Calculated properties

InN:Sn (P6₃mc) with [Sn] = 8.9×10²⁰ cm⁻³ (2.78% of In sites), non-SOC calculation, ordered array of neutral impurities, host at its undoped r2SCAN lattice constants; HSE06 on r2SCAN geometries (remark: not checked against measurements); dopant scattering strength for electrons 1.44 eV from the band edge at scattering vector 0.55 Å⁻¹, as rms matrix element times cell volume: 43 eV Å³
HCOOH* → HCO* + OH* elementary step on rhodium (111) with 1.3 acac ligands per square nanometre, 1.57 nm² cell, acac: acetylacetonate; harmonic transition-state theory on r2SCAN+rVV10//rev-vdW-DF2 (remark: the same calculation in rev-vdW-DF2 missed its lab check on clean surfaces' barriers; the barrier may be too high, as the path starts above the reactants' lowest state; any barrier to entering the layer is left out; the slab's lower magnetic state isn't used); log₁₀ of the reaction probability per gas-surface collision at 300 °C, without blocking by the layer: -0.3
Si–N bond cleavage in the silicon nitride cluster model Si(NH2)F2-NHSiH3 by HF with H3PO4 in aqueous solution, associative route in 1 M pre-associated etchant with 3 extra explicit solvent waters; ωB97M-V/SMD//B3LYP-D4 (remark: this method missed its lab check); electronic energy of the pre-reaction complex with respect to the separated reactants: -30.1 kJ mol⁻¹; ΔE_el (separated reactants → INT1 adduct): -111.1 kJ mol⁻¹; electronic energy of the second transition state relative to the separated reactants (Si-F forms and 2 H transfers): -78.3 kJ/mol; electronic energy of the adduct intermediate IM2 with respect to the separated reactants: -117.8 kJ mol⁻¹; relative electronic energy of TS3 (transfer of 2 H, separated reactants = 0): -103.7 kJ mol⁻¹; third-intermediate (adduct) electronic energy relative to the reactants at infinite separation: -193.1 kJ mol⁻¹
α-quartz SiO2 in P3221, As on Si's site next to S on O's site, charge 0, spin 1/2, about C1 symmetry, nucleus: O with 2 Si at 1.62 Å, 2.94 Å from the atom with the most spin; HSE; ¹⁷O A_iso: -6.00 MHz; ¹⁷O anisotropic HFCC A_aniso (A∥ = A_iso + 2A_aniso): -1.57 MHz; quadrupolar coupling constant χ of oxygen-17: -5.65 MHz; asymmetry parameter of the electric-field-gradient (EFG) tensor: 0.19; net spin within the atom's Voronoi cell: 0.013 electrons; N_s↑ − N_s↓ in the atom's PAW sphere: 0.001 electrons
interstitial-type H defect near the boundary of non-crystalline HfO2 on non-crystalline Al2O3, amorphous Al2O3 layer, 1.1 Å away from interface 1, bonded to 1 oxygen when the charge is +1, and to 1 aluminum and 1 hafnium when it is -1; HSE (remark: one site in one model; this method missed its lab check); isotropic 1H hyperfine splitting constant of the atom bearing the most spin density, in the 0 charge state: 1341.2 MHz
bare Pd(111), ordered monolayer of the amine C6H7N (R-NH2 → RNH2*, R = phenyl); rev-vdW-DF2 (remark: not checked against measurements; r2SCAN+rVV10's magnetism here may be an artefact; a small difference, which magnifies errors; at one density or more, not every molecule is bonded to the surface; at one density or more, without spin, though the layer may be magnetic); ΔE_rxn per additional molecule for a coverage change from 4.36 to 5.09 nm⁻² (exothermic if negative): -0.3 eV
gaseous PtOBr, name: bromooxoplatinum; binary-encounter-Bethe (BEB) theory on G0W0 levels//ωB97X-D3(BJ) (remark: not checked against measurements; a ground state's spin is unsure; spin-contaminated); ionization rate constant K_iz for Maxwellian electrons at T_e = 2 eV: 2.7e-16 m³/s; ionization rate constant K_iz for Maxwellian electrons at T_e = 3 eV: 2.4e-15 m³/s; ionization rate constant K_iz for Maxwellian electrons at T_e = 5 eV: 1.6e-14 m³/s; ionization rate constant K_iz for Maxwellian electrons at T_e = 10 eV: 8.1e-14 m³/s
gaseous AsCl2(NiPr2), name: dichloro(diisopropylamino)arsine; G0W0@ωB97X-D3(BJ)//ωB97X-D3(BJ) (remark: not checked against measurements); negative of the energy of occupied level 21 relative to vacuum, counted from the highest, degenerate levels grouped: 20.3 eV; negative of the energy of occupied level 22 relative to vacuum, counted from the highest, degenerate levels grouped: 22.7 eV; negative of the energy of occupied level 23 relative to vacuum, counted from the highest, degenerate levels grouped: 23.8 eV; negative of the energy of occupied level 24 relative to vacuum, counted from the highest, degenerate levels grouped: 24.3 eV; negative of the energy of occupied level 25 relative to vacuum, counted from the highest, degenerate levels grouped: 25.3 eV; negative of the energy of occupied level 26 relative to vacuum, counted from the highest, degenerate levels grouped: 25.5 eV
Al2Ti in Cmmm, Cl at a vacancy of Ti near Ti on Al's site, replacing one 4j Al atom, with the a axis shorter than b; r²SCAN; Cl offset from the closest perfect-lattice Ti site: 0.87 Å
amorphous In-Ga-Zn oxide (In:Ga:Zn = 2:1:3), O atom (bonded to 1 In, 1 Ga and 2 Zn; 3.50 Å from the defect) at two interstitial H from a split H2 (charge 0; as one H on metal and a hydroxyl; the metals nearest to either H are Zn at 1.7 Å, Zn at 1.8 Å, Zn at 2.2 Å, In at 2.6 Å and In at 2.8 Å); r²SCAN (remark: not checked against measurements; a learned potential made the glass; with the core hole its sign may differ); O 1s XPS binding energy shift (initial-state approximation) referenced to the mean of all O sites in the defect-free film: -0.04 eV; initial-state ΔBE(O 1s) vs. the same atom without the defect: -0.02 eV
SiC in P63mc, struck C lattice atom, 4H polytype, PKA on one of the inequivalent sites with 4 Si nearest neighbors, 192-atom supercell at 0 K, recoil away from a bonded neighbor about 3° off that bond axis, 68° from the closest bond direction, 112° from the c axis, impact parameter 1.6 Å with the Si atom 3.2 Å ahead, single trajectory at a PKA energy of 22.6 eV; r2SCAN molecular dynamics; distance between the recoiling atom and its original site 24.41 fs into the recoil: 3.08 Å; distance between the recoiling atom and its original site 36 fs into the recoil: 3.96 Å; distance between the recoiling atom and its original site 54.6 fs into the recoil: 4.45 Å; distance between the recoiling atom and its original site 80.75 fs into the recoil: 4.91 Å; distance between the recoiling atom and its original site 122.53 fs into the recoil: 4.74 Å; distance between the recoiling atom and its original site 180.21 fs into the recoil: 5.86 Å
MoO2Cl2 adsorbed on Al-precovered Mo(110) with 14.3 Al atoms per nm², 1.12 nm² surface supercell; optB88-vdW//rev-vdW-DF2 (remark: the same calculation in rev-vdW-DF2 missed its lab check on clean surfaces; it may split as it lands); surface binding energy of the adsorbate, E_b (negative if bound): -3.78 eV; ΔE_ads relative to the clean surface (positive = weaker adsorption): 1.16 eV